Calculated properties

We ran r2SCAN+rVV10 on 4H-SiC(0001):H (one H per top Si atom) following adsorption of 4.1 HF per square nanometre (0.98 nm² surface cell) (remark: a rebuilt layer, which a real surface needn't reach; from a provisional projection; on the hexagonally stacked one of this polytype's two terraces) and found that its initial mean ICOHP of the Si–C back bonds that survive modification, for surface Si that ends up lifted and bonded to 2 added F is -7.02 eV and its avg. intact Si-C back-bond ICOHP (after modification, lifted surface Si bonded to 2 added F) is -7.39 eV.